dissociation of adsorbed CoCl2 into adsorbed CoCl and Cl on Co/Si-terminated CoSi(100) at a preadsorbed Si coverage of 13.7 nm⁻², periodic surface cell of 1.17 square nanometres | harmonic transition-state theory on rev-vdW-DF2 (remark: this method missed its lab check on clean surfaces' barriers; the saddle has no imaginary mode on a rigid slab) | log10 of the reactive sticking coefficient at 300 °C 0.0
the reaction CH3CH2OH* → CH2CH2OH* + H* on Rh(111) precovered with 1.9 acac per nm², 1.57 nm² cell, acac: acetylacetonate | harmonic transition-state theory on optB88-vdW//rev-vdW-DF2 (remark: the same calculation in rev-vdW-DF2 missed its lab check on clean surfaces' barriers; any barrier to entering the layer is left out) | log10 of the reactive sticking coefficient at 300 °C, neglecting site blocking by the layer -3.1
reaction HF* → F* + H* on Si-terminated NbSi2(10-12) precovered with 16.3 F per nm², periodic surface cell of 1.53 square nanometres | harmonic transition-state theory on RPBE//rev-vdW-DF2 (remark: the layer has a lower arrangement that the search missed; the barrier may be too high, as the path starts above the reactants' lowest state; the surface itself rearranges; the layer rearranges into a higher form than its reference, and a lower one may exist; may include a further rebuilding of the surface) | log10 of the reactive sticking coefficient at 300 °C, neglecting site blocking by the layer -16.7
NH3(ads) → NH2(ads) + H(ads) on Ru(0001) at a CO precoverage of 9.8 nm⁻², periodic surface cell of 1.02 square nanometres | harmonic transition-state theory on rev-vdW-DF2 (remark: this method missed its lab check on clean surfaces' barriers; any barrier to entering the layer is left out) | log10 of the reactive sticking coefficient at 300 °C, neglecting site blocking by the layer -2.2
reaction Ru(dmbd)(CO)3* → Ru(dmbd)(CO)2* + CO* on Al-terminated RuAl(100) precovered with 22.3 Ru per nm², 1.61 nm² cell, dmbd: 2,3-dimethylbutadiene | harmonic transition-state theory on rev-vdW-DF2 (remark: this method missed its lab check on clean surfaces' barriers; the search may have missed a lower arrangement of the layer; may be too fast, as any rise to the separated fragments isn't counted) | log10 of the reactive sticking coefficient at 300 °C 0.0
HCHO(ads) → CH2(ads) + O(ads) on Ir(111) with 1.9 nm⁻² of preadsorbed hexafluoroacetylacetonate, 1.61 nm² cell, hfac: hexafluoroacetylacetonate | harmonic transition-state theory on RPBE//rev-vdW-DF2 (remark: any barrier to entering the layer is left out) | log10 of the reactive sticking coefficient at 300 °C, neglecting site blocking by the layer -16.4
splitting of surface-bound MoO2Cl2 into adsorbed MoOCl2 and one oxygen adatom on the silicon-terminated (112) face of tetragonal MoSi2 precovered with 5.6 iodine atoms per square nanometer, periodic surface cell of 1.24 square nanometres | harmonic transition-state theory on RPBE//rev-vdW-DF2 (remark: the surface itself rearranges; the layer rearranges into a higher form than its reference, and a lower one may exist; the search may have missed a lower arrangement of the layer; may be too fast, as any rise to the separated fragments isn't counted) | log10 of the reactive sticking coefficient at 300 °C, neglecting site blocking by the layer -20.5
Mo(C6H6)2* → Mo(C6H6)* + C6H6* on NH-precovered Mo(110) (9.1 NH/nm²), periodic surface cell of 1.75 square nanometres | harmonic transition-state theory on r²SCAN+rVV10//rev-vdW-DF2 (remark: the same calculation in rev-vdW-DF2 missed its lab check on clean surfaces' barriers; the layer has a lower arrangement that the search missed; the barrier may be too high, as the path starts above the reactants' lowest state; the saddle has no imaginary mode on a rigid slab; any barrier to entering the layer is left out; DFT didn't follow the whole path; may be too fast, as any rise to the separated fragments isn't counted) | log10 of the reactive sticking coefficient at 300 °C, neglecting site blocking by the layer -0.3
surface reaction SiH3CH3_ad → SiH2CH3_ad + H_ad on Si-terminated CoSi2(111) in the presence of 9.9 coadsorbed Cl per nm², periodic surface cell of 1.12 square nanometres | harmonic transition-state theory on rev-vdW-DF2 (remark: this method missed its lab check on clean surfaces' barriers; the layer has a lower arrangement that the search missed; the surface itself rearranges; the layer rearranges into a higher form than its reference, and a lower one may exist; may include a further rebuilding of the surface) | log10 of the reactive sticking coefficient at 300 °C, neglecting site blocking by the layer -21.9
the reaction NiCp2* → Ni(Cp)* + (Cp)* on Ni/Si-terminated NiSi(111) precovered with 1.3 (Cp) per nm², 1.54 nm² cell | harmonic transition-state theory on optB88-vdW//rev-vdW-DF2 (remark: the same calculation in rev-vdW-DF2 missed its lab check on clean surfaces' barriers; any barrier to entering the layer is left out; the saddle is mainly another motion than the bond's breaking; may be too fast, as any rise to the separated fragments isn't counted) | log10 of the reactive sticking coefficient at 300 °C, neglecting site blocking by the layer 0.0
Si3H8* → SiH3SiHSiH3* + H* step on CsCl-type RuSi(110) with Ru/Si termination and a PF3 precoverage of 3.1 nm⁻², periodic surface cell of 0.97 square nanometres | harmonic transition-state theory on RPBE//rev-vdW-DF2 | log10 of the reactive sticking coefficient at 300 °C, neglecting site blocking by the layer -7.8
reaction Ti(CH3)2Cp2* → Ti(CH3)Cp2* + CH3* on Si-terminated C54-TiSi2(111) precovered with 17.6 Ti per nm², periodic surface cell of 1.82 square nanometres | harmonic transition-state theory on RPBE//rev-vdW-DF2 (remark: the program warned about an electronic state; a lower path, on which other bonds change too, may exist; only an estimate, as no saddle converged; may be too fast, as any rise to the separated fragments isn't counted) | log10 of the reactive sticking coefficient at 300 °C 0.0
WO2Cl2* → WOCl2* + O* step on Si-terminated t-WSi2(112) at a CH3 precoverage of 4.8 nm⁻², periodic surface cell of 1.24 square nanometres | harmonic transition-state theory on r²SCAN+rVV10//rev-vdW-DF2 (remark: the same calculation in rev-vdW-DF2 missed its lab check on clean surfaces' barriers; the saddle has no imaginary mode on a rigid slab; the surface itself rearranges; the layer rearranges into a higher form than its reference, and a lower one may exist; may be too fast, as any rise to the separated fragments isn't counted) | log10 of the reactive sticking coefficient at 300 °C, neglecting site blocking by the layer 0.0
the reaction Al(CH3CH(CH2)CH3)3* → Al(CH3CH(CH2)CH3)2* + CH3CH(CH2)CH3* on Al/Ni-terminated NiAl(110) precovered with 1.8 PF3 per nm², 1.64 nm² cell | harmonic transition-state theory on r²SCAN+rVV10//rev-vdW-DF2 (remark: the same calculation in rev-vdW-DF2 missed its lab check on clean surfaces' barriers; the saddle has no imaginary mode on a rigid slab; may be too fast, as any rise to the separated fragments isn't counted) | log10 of the reactive sticking coefficient at 300 °C, neglecting site blocking by the layer 0.0
the reaction RhF6* → RhF5* + F* on Al/Rh-terminated RhAl(110) precovered with 15.8 Rh per nm², 1.01 nm² cell | harmonic transition-state theory on r²SCAN+rVV10//rev-vdW-DF2 (remark: the same calculation in rev-vdW-DF2 missed its lab check on clean surfaces' barriers; the surface itself rearranges; may be too fast, as any rise to the separated fragments isn't counted) | log10 of the reactive sticking coefficient at 300 °C 0.0
surface reaction SiHCl3_ad → SiCl3_ad + H_ad on Si-terminated NiSi2(111) in the presence of 8.7 coadsorbed Cl per nm², periodic surface cell of 1.15 square nanometres | harmonic transition-state theory on r²SCAN+rVV10//rev-vdW-DF2 (remark: the same calculation in rev-vdW-DF2 missed its lab check on clean surfaces' barriers; the barrier may be too high, as the path starts above the reactants' lowest state; the surface itself rearranges; the layer rearranges into a higher form than its reference, and a lower one may exist; may be too fast, as any rise to the separated fragments isn't counted) | log10 of the reactive sticking coefficient at 300 °C, neglecting site blocking by the layer -25.1